Q: What does r²SCAN+rVV10 give for the reaction H* + Br* → HBr(g) (recombinative desorption) at neighbouring atoms of two dimers in one row (Si-H and Ge-Br) on otherwise adsorbate-free Si(001)-(2×1) (2.36 nm² supercell) (remark: a state with two lone dangling bonds may have a lower, spin-polarized form)?
A: The ZPE(separated products) − ZPE(initial state) is -0.09 eV.

Task: estimate the r²SCAN+rVV10 result for a 6-atom Ir cluster on monolayer 1T-PtSe2 (lowest form found, unreacted with the surface) (remark: this method missed its lab check; rests on an intact structure that is metastable against reacting with the surface; the program warned about an electronic state).
Answer: E$_{detach}$ (one atom to an isolated adatom) 2.32 eV

Task: estimate the rev-vdW-DF2 result for adsorbed HCO on Ir(111) with preadsorbed O at 7.8 atoms/nm² (supercell area of 1.03 nm²).
Answer: adsorbate net charge from Bader charge analysis -0.19 e, adsorption-induced work function shift Δφ -0.21 eV and wavenumber of the stiffest harmonic adsorbate mode 2911 cm^-1

Task: estimate the r²SCAN+rVV10 result for a surface Hf atom (bonded to 6 O, and to O of the adsorbate; 1.3 Å below the adsorbate-free surface's top heavy atom) beside the adsorbed product of the step MoO2Cl2 → MoO2Cl* + Cl* on bare, unpassivated (-111) surface of the monoclinic polymorph of HfO$_2$ (adsorbed at a surface density of 0.76 × 10¹⁴ per cm²) (remark: the product may have lower forms).
Answer: d$_{min}$(Hf–O) 2.04 Å, length of the longest hafnium–oxygen bond 2.23 Å and r(Hf_surf–O_ads) 2.29 Å

Q: What does r²SCAN give for a Ga atom (neighbours O at 1.85, 1.90, 1.99, 2.04 and 2.29 Å; H at 1.84 Å; nearest metal Ga at 2.77 Å; 1.84 Å from the defect) with the most spin in its sphere at an O vacancy holding two H (charge +1; as H2; the missing O was bonded to 3 Ga; nearest metals Ga at 2.2 Å, Ga at 2.2 Å, Ga at 2.5 Å, In at 3.5 Å and Ga at 3.7 Å) in amorphous InGaO_x (In/Ga = 1/5) (remark: not checked against measurements; a learned potential made the glass; it may ionize in a larger cell; this method's Ga and In couplings were 30 to 70% too small in two measured radicals; the isotropic part lacks core polarization; this form is never the stable one in HSE06)?
A: The ⁶⁹Ga isotropic hyperfine coupling constant is 1270 MHz, the principal value of A(⁶⁹Ga) with the smallest magnitude is 1226 MHz, the intermediate-magnitude ⁶⁹Ga A-tensor principal component is 1233 MHz and the largest-magnitude principal value of the ⁶⁹Ga hyperfine tensor is 1350 MHz.

Q: What does CCSD(T)//ωB97X-D3(BJ) give for the process e⁻ + MoF$_2$(NH$_2$) → MoF$_2$ + NH$_2$⁻ (dissociative attachment, gas phase) (remark: not checked against measurements)?
A: The thermodynamic energy threshold E$_{thr}$ at 0 K is 3.05 eV.

Task: estimate the ωB97M-V//r²SCAN+rVV10 result for NMe2Pr adsorbed on α-cristobalite SiO2(101) with 4.9 single silanols per nm² (coverage 0.61 per nm², intact) (remark: the same calculation in r2SCAN+rVV10 missed its lab check).
Answer: adsorption energy (negative if bound) -0.93 eV

Q: What does PBE0-D3(BJ)//ωB97X-D3(BJ) give for an intermediate of the gas-phase ligand exchange Rh(MeCp)(chd) + AlH3 → RhH(chd) + AlH2(MeCp) (singlet, with both the old and the new bonds; chd: 1,3-cyclohexadiene) (remark: not checked against measurements)?
A: The 298 K enthalpy referenced to the isolated reactants is -87.1 kJ/mol.

Q: What does HSE06 on r²SCAN geometries give for an O atom (bonded to 1 In and 2 Ga; 3.75 Å from the defect) at interstitial H (charge -1; as H on metal; nearest metals Zn at 1.6 Å, Ga at 1.9 Å, Zn at 2.3 Å, Ga at 2.8 Å and Ga at 3.0 Å) in a-InGaZnO (In:Ga:Zn = 2:3:1) (remark: such values missed their lab check; a learned potential made the glass; usually not the lowest form at this charge)?
A: The ¹⁷O quadrupole coupling C_Q (eQV_zz/h) is 6.39 MHz.

Task: estimate the HSE06//r²SCAN+rVV10 result for fluorinated In$_2$O$_3$(111) in the bixbyite structure, with 3.4 bridging F nm⁻², after replacing 2.3 O nm⁻² by 2 F each (1.78 nm² supercell) (remark: a rebuilt layer, which a real surface needn't reach).
Answer: ΔE$_{vac}$ vs. the unmodified surface (referenced to the potential deep in the slab) 0.34 eV

Task: estimate the BEEF-vdW on rev-vdW-DF2 geometries result for an ordered monolayer of the carboxylic acid C9H18O2 (R-COOH → RCOO* + ½ H2, R = octyl) on pristine Mo(110) (4.77 molecules/nm², 1 per cell) (remark: not checked against measurements; a carboxylate has bent over, and binds through its carbon too).
Answer: energy of reaction per attached molecule starting from the unfunctionalised substrate and the gas (negative if downhill) -2.15 eV

Task: estimate the r²SCAN result for La$_{11}$Ni$_4$In$_9$ (Cmmm, orthorhombic) (r2SCAN-optimized geometry with lattice parameters c < a < b).
Answer: areal ballistic conductance for transport normal to the (001) plane 0.345 ×10¹⁵ S/m², areal ballistic conductance for transport normal to the (100) plane 0.137 ×10¹⁵ S/m², areal ballistic conductance for transport normal to the (010) plane 0.156 ×10¹⁵ S/m², areal ballistic conductance for transport normal to the (110) plane 0.149 ×10¹⁵ S/m², areal ballistic conductance for transport normal to the (101) plane 0.338 ×10¹⁵ S/m² and areal ballistic conductance for transport normal to the (011) plane 0.343 ×10¹⁵ S/m²